| compound | case | method | remark | net Bader charge of the hafnium atom in the ground state [e] | atoms-in-molecules (AIM) charge on Hf with the core vacancy present and its charge counted [e] |
|---|---|---|---|---|---|
| amorphous HfO₂ with 6.7 OH groups/nm² | surface Hf atom (bonded to 6 O, and to O of the adsorbate; 3.1 Å below the adsorbate-free surface's top heavy atom) beside the adsorbed product of the step O-HfCl3* + H2O → O-HfCl2(OH)* + HCl (earlier: HfCl4 binds at O-H and loses Cl as HCl), surface concentration Γ = 0.84 nm⁻² | r²SCAN on r²SCAN+rVV10 geometries | one small patch, and a learned potential made the glass; the product may have lower forms | 2.69 | 2.83 |